First-principles data

According to HSE06, MgCd4S4Te (space group R3m) (+2.4% uniaxial strain along [0001], other dimensions held) has a computed band gap of 0.69 eV.